r²SCAN+rVV10 with HSE06 band edges + a hydrogenic model with r²SCAN's band mass run on rhombohedral MoS2, interstitial aluminum atom (Al_i), in the growth that favours it most, with chemical potentials relative to the elements of -1.21 eV for Al (remark: a lower state may be missing; not checked against measurements) finished: formation energy at the VBM for charge state 0 = 3.10 eV
r²SCAN with HSE06 band edges run on bixbyite In2O3 in Ia-3, Be on In's site, on the 24d site with 6 O neighbours at a mean 2.19 Å, in the growth that favours it most, with chemical potentials relative to the elements of -4.85 eV for Be and -2.98 eV for In (remark: not checked against measurements) finished: formation energy at the VBM for charge state +3 = 0.75 eV, formation energy at the VBM for charge state +2 = 1.29 eV, formation energy at the VBM for charge state +1 = 2.13 eV, formation energy at the VBM for charge state -1 = 4.90 eV, formation energy for E_F in the middle of the band gap = 3.43 eV
r²SCAN+rVV10 with HSE06 band edges + a hydrogenic model with r²SCAN's band mass run on zinc-blende InAs, sulfur on the arsenic site (SAs), in the growth that favours it most, with chemical potentials relative to the elements of -1.41 eV for S and -0.72 eV for As (remark: not checked against measurements) finished: formation energy at the VBM for charge state 0 = 0.02 eV
r²SCAN+rVV10 with HSE06 band edges run on h-BN, titanium on the boron site (TiB), in the growth that favours it most, with chemical potentials relative to the elements of -1.98 eV for Ti and -0.72 eV for B (remark: not converged with the cell's size; not checked against measurements) finished: formation energy at the VBM for charge state +1 = 1.49 eV, formation energy at the VBM for charge state 0 = 4.76 eV, formation energy at the VBM for charge state -1 = 9.13 eV, formation energy at the VBM for charge state -2 = 14.88 eV, formation energy for E_F in the middle of the band gap = 4.25 eV
r²SCAN with HSE06 band edges run on InAl7N8 in Cm, phosphorus on the indium site (PIn), an ordered alloy, with chemical potentials relative to the elements of -1.29 eV for P and 0 eV for In (remark: not checked against measurements) finished: formation energy at the VBM for charge state +2 = -4.63 eV, formation energy at the VBM for charge state 0 = 3.40 eV, formation energy for E_F in the middle of the band gap = -0.10 eV
r²SCAN with HSE06 band edges + a polaron self-interaction correction run on HfZrO4 in P21, germanium on the hafnium site (GeHf), an ordered alloy, in the growth that favours it most, with chemical potentials relative to the elements of -3.38 eV for Ge and -9.21 eV for Hf (remark: not checked against measurements) finished: formation energy at the VBM for charge state +1 = 0.40 eV
r²SCAN+rVV10 with HSE06 band edges + a polaron self-interaction correction run on cubic ZnTe, germanium on the tellurium site (GeTe), in the growth that favours it most, with chemical potentials relative to the elements of 0 eV for Ge and -1.07 eV for Te (remark: not checked against measurements) finished: formation energy at the VBM for charge state -1 = 2.74 eV, formation energy for E_F in the middle of the band gap = 1.58 eV
r²SCAN with HSE06 band edges + a polaron self-interaction correction run on ZrO2 in P42/nmc, interstitial Na, in the growth that favours it most, with chemical potentials relative to the elements of -0.18 eV for Na (remark: a lower state may be missing; not checked against measurements) finished: formation energy at the VBM for charge state 0 = 3.69 eV
r²SCAN with HSE06 band edges + a polaron self-interaction correction run on monoclinic HfO2 in P21/c, boron on the hafnium site (BHf), in the growth that favours it most, with chemical potentials relative to the elements of -4.8 eV for B and -9.21 eV for Hf (remark: not checked against measurements) finished: formation energy at the VBM for charge state 0 = 2.90 eV
r²SCAN with HSE06 band edges run on cuprite Cu2O, titanium on the copper site (TiCu), in the growth that favours it most, with chemical potentials relative to the elements of -6.86 eV for Ti and 0 eV for Cu (remark: an unsure finite-size correction; not checked against measurements) finished: formation energy at the VBM for charge state +3 = 3.76 eV
r²SCAN with HSE06 band edges run on zinc-blende ZnSe, tantalum on the zinc site (TaZn), in the growth that favours it most, with chemical potentials relative to the elements of -0.16 eV for Ta and -0.38 eV for Zn (remark: not checked against measurements) finished: formation energy at the VBM for charge state +2 = -0.08 eV, formation energy at the VBM for charge state +1 = 0.79 eV, formation energy for E_F in the middle of the band gap = 2.00 eV
r²SCAN with HSE06 band edges + a polaron self-interaction correction run on tetragonal BaTiO3, hydrogen on the oxygen site (HO), on the 1b site with 2 Ti neighbours at a mean 2.05 Å, in the growth that favours it most, with chemical potentials relative to the elements of -0.71 eV for H and -5.39 eV for O (remark: the perfect host is probably unstable at 0 K; not checked against measurements) finished: formation energy at the VBM for charge state 0 = -0.19 eV
HSE06 run on Pb2ZrTiO6 in R3m, interstitial phosphorus atom (P_i), with the pure elements as reservoirs (remark: a lower state may be missing; not checked against measurements) finished: formation energy at the VBM for charge state +3 = -5.10 eV
r²SCAN+rVV10 with HSE06 band edges run on In3AlAs4 in P-43m, nickel on the indium site (NiIn), an ordered alloy, in the growth that favours it most, with chemical potentials relative to the elements of -0.38 eV for Ni and -0.47 eV for In (remark: the defect may not keep this charge in a larger cell; not checked against measurements) finished: formation energy at the VBM for charge state +1 = 1.77 eV
HSE06 run on α-Al2O3 in R-3c, interstitial molybdenum atom (Mo_i), with the pure elements as reservoirs (remark: a lower state may be missing; a hybrid suits this metal reservoir poorly; not checked against measurements) finished: formation energy at the VBM for charge state +2 = 0.34 eV, formation energy at the VBM for charge state +1 = 5.42 eV, formation energy at the VBM for charge state 0 = 11.39 eV, formation energy at the VBM for charge state -2 = 25.95 eV
r²SCAN with HSE06 band edges run on rutile (TiO2), chromium on the titanium site (CrTi), in the growth that favours it most, with chemical potentials relative to the elements of -4.49 eV for Cr and -7.76 eV for Ti (remark: not checked against measurements) finished: formation energy at the VBM for charge state +2 = -1.45 eV, formation energy at the VBM for charge state +1 = -0.60 eV, formation energy at the VBM for charge state 0 = 0.51 eV, formation energy at the VBM for charge state -1 = 1.88 eV, formation energy for E_F in the middle of the band gap = 0.19 eV